{"formula": "zinc-blende GaP", "sg": "F-43m", "case": "S on P's site next to a vacancy of Ga, charge 0, spin 1, about C3v symmetry, nucleus: P with 4 Ga at 2.36 to 2.38 Å, 3.93 Å from the atom with the most spin, mean of 6 alike", "xc": "r2SCAN on HSE06 geometries", "remark": "the isotropic part lacks core polarization", "³¹P isotropic hyperfine interaction a_iso [MHz]": 18.4, "³¹P dipolar HFC A_dip (A∥ = A_iso + 2A_dip) [MHz]": 8.37}
{"formula": "ZB InP", "case": "substitutional B on the In site complexed with interstitial H, charge 0, spin 1/2, about C3v symmetry, nucleus: P with 1 H at 1.94 Å and 3 In at 2.54 Å, with the most spin", "xc": "PBEsol on HSE06 geometries", "remark": "this charge is never the stable one; the isotropic part lacks core polarization; in a test radical the isotropic part was over 25% off the all-electron value", "³¹P isotropic hyperfine interaction a_iso [MHz]": 390, "³¹P dipolar HFC A_dip (A∥ = A_iso + 2A_dip) [MHz]": 166}